Simulation summary

Compound & Symmetry & Method & ΔHf [eV atom⁻¹] \\
\hline
T′-samarium cuprate & I4/mmm, no. 139 & r²SCAN & -2.90 \\